We ran r²SCAN+U+rVV10 on FeHfCl₆ (space group #15) and found that its average electron effective mass is 7.60 m_0.
We ran r2SCAN on CsBiTeO₆ (space group #149) and found that its average electron effective mass is 0.62 m_0.
When SrMgCl₄ (space group #88) is calculated with r²SCAN+rVV10, the average electron effective mass is 0.40 m_0.
When CaYAgTe3 (space group Cmcm) is calculated with r²SCAN+rVV10, the average electron effective mass is 0.68 m_0.
When Cs₂Sc₂USe₆ (space group #12) is calculated with r²SCAN+rVV10, the average electron effective mass is 15.00 m_0.
When Na₂PbNiF₆ (space group #12) is calculated with r²SCAN+U, the average electron effective mass is 3.30 m_0.
We ran r2SCAN on Sr₂Pb₂YCu₃O₈ (space group #53) and found that its average electron effective mass is 0.94 m_0.
We ran r2SCAN on K₃NiH₅ (space group #127) and found that its average electron effective mass is 1.40 m_0.
When K₃SmTm₂S₆ (space group #12) is calculated with r²SCAN+rVV10, the average electron effective mass is 0.55 m_0.
We ran r2SCAN on Sr₂AlTiS₅ (space group #36) and found that its average electron effective mass is 21.00 m_0.
We ran r2SCAN on EuInGe₂O₇ (space group #5) and found that its average electron effective mass is 16.00 m_0.
When CsTl(SeO₄)₂ (space group #148) is calculated with r2SCAN, the average electron effective mass is 0.75 m_0.
We ran r²SCAN+rVV10 on C9H11N3O2S (space group P-1) and found that its average electron effective mass is 2.10 m_0.
We ran r²SCAN+rVV10 on ordered Rb₁.₅K₀.₅TlI₃ (space group #12) and found that its average electron effective mass is 0.58 m_0.
When Bi2MnTiO6 (space group Pm) is calculated with r²SCAN+U, the average electron effective mass is 0.45 m_0.
We ran r²SCAN+rVV10 on Tl₂TbErSe₄ (space group #10) and found that its average electron effective mass is 0.89 m_0.